First-principles data

formula & symmetry & method & remark & heat of formation [eV atom⁻¹] \\
\hline
PbCd$_3$Se$_2$Te$_2$ & Amm2, #38 & MS-PBEl & doubtful: it includes the strain energy of another functional's geometry & -0.43 \\
ordered Sc$_2$Se$_{0.5}$S$_{1.5}$Te & Cm, #8 & r2SCAN+rVV10 & - & -1.87 \\